Calculated properties

| formula | method | energy referenced to the starting point [eV] |
|---|---|---|
| ZrO2: monoclinic ZrO2 with 1 C and 2 Y added, and 2 Zr removed, structure ff2bc1 | PBEsol | 0.03 |
| HfO2: polar orthorhombic HfO2 with 2 Si added, and 2 Hf and 1 O removed, in charge state +2, structure 26dfe8 | PBEsol | -0.81 |
| Al2O3: α-Al2O3 with 1 F and 2 O added, in charge state −1, structure b35fd5 | PBEsol | -0.14 |
| Si: silicon with 1 C, 1 F and 1 H added, and 2 Si removed, structure eb413d | PBEsol | -0.09 |